Compound & Space group & Case & Method & Remark & Result \\
\hline
h-boron nitride & - & carbon substituting for boron complexed with magnesium substituting for boron, defect charge 0, lattice constants taken from experiment & r2SCAN meta-GGA & such values missed their lab check, which had only other elements & initial-state B 1s core-level binding energy shift relative to the pristine crystal for an atom 3.7 Å from the defect center (higher value of 2 inequivalent site types at that distance) 0.43 eV; initial-state B 1s core-level binding energy shift relative to the pristine crystal for an atom 4.2 Å from the defect center 0.35 eV \\
the reaction Cu(P(CH3)3)(Cp)* → Cu(P(CH3)3)* + (Cp)* on Al-terminated θ-CuAl2(001) precovered with 3.3 (Cp) per nm² & - & 1.83 nm² cell & RPBE//rev-vdW-DF2 & the barrier may be far too high, as the path may not begin at the reactant's lowest pose; the surface itself rearranges; the layer rearranges into a higher form than its reference, and a lower one may exist; the search may have missed a lower arrangement of the layer; the reactant is unbound in this method, so this means little & activation barrier relative to the adsorbed reactant 1.84 eV \\
amorphous In-Ga oxide (In:Ga = 1:2) & - & O atom (neighbours Ga at 1.90 Å (which has 4 O), Ga at 2.02 Å (5 O), In at 2.04 Å (4 O); 3.97 Å from the defect) at an O vacancy (charge +2; the missing O was bonded to 3 Ga; nearest metals Ga at 2.1 Å, Ga at 2.4 Å, Ga at 2.5 Å, In at 3.2 Å and Ga at 3.3 Å) & r2SCAN ΔSCF & not checked against measurements; a learned potential made the glass; without the cell's charged background, about 0.2 eV higher per unit of positive charge & O 1s core-level binding energy shift relative to the O average in the defect-free film 0.22 eV \\
a free-standing (100) film of 6 cation layers cut from polar orthorhombic (Pca21) Hf0.5Zr0.5O2 & - & polar axis c, Hf and Zr in alternate planes, 1×2 cell, bare, doped with 2 In for Hf and 1 O vacancy per 51 Å² cell, dopants in the second cation layer at the face with the lower vacuum level before doping & PBEsol on r2SCAN+rVV10 geometries & not checked against measurements & solution energy per In from bixbyite-type (C-type) In$_{2}$O$_{3}$, precipitating monoclinic HfO$_{2}$ 0.625 eV per In; vacuum-level shift on doping at the face where the level was initially higher minus that at the face where it was initially lower -0.16 eV \\
AlN (aluminium nitride) & - & nitrogen self-interstitial, N↑ − N↓ equivalent to 1 μB at q = +2 and 2 μB at q = +1 & HISS & such values missed their lab check & PL FWHM (0 K, electron capture, initial charge +2) 0.59 eV \\
Ge (germanium) & - & substitutional sulfur impurity complexed with oxygen at an interstitial site, at the measured lattice, charge +1, spin 1/2, about C1 symmetry, nucleus: Ge with 4 Ge at 2.43 to 2.45 Å, 2.43 Å from the atom with the most spin & DD-PBE0 on HSE06 geometries & - & atomic spin population (Voronoi partitioning) 0.035 electrons \\
α-Al2O3 & R-3c & C on O's site next to Ga on Al's site, in its lowest form at each charge & DD-r2SCAN & the supercell may bias an open shell's anisotropy; not checked against measurements & slope of defect formation energy vs. (001) biaxial tensile strain, charge state -1, Fermi level at VBM -358 meV/%; strain derivative of the defect formation energy for uniaxial stress along [100] (tensile strain positive), charge state -1, E$_{F}$ at the VBM, minimum over defect orientations -149 meV/%; max. dE_f/dε over orientations (uniaxial stress ∥ [100], tensile ε > 0, q = -1, E$_{F}$ = E$_{VBM}$) -105 meV/% \\
non-crystalline In-Ga oxide of metal composition In:Ga = 3:1 & - & H atom (neighbours In at 1.95 Å (which has 4 O), In at 2.07 Å (5 O), In at 2.08 Å (4 O), In at 2.43 Å (6 O); nearest O at 2.38 and 2.39 Å) at interstitial H (charge -1; as H on metal; nearest metals In at 2.0 Å, In at 2.1 Å, In at 2.1 Å, In at 2.4 Å and In at 4.0 Å) & LAK on r2SCAN geometries & such values missed their lab check, which had only other elements; a learned potential made the glass; usually not the lowest form at this charge; the sign means little, as η is near 1 & C_Q(²H) -0.023 MHz; η (EFG) 0.91 \\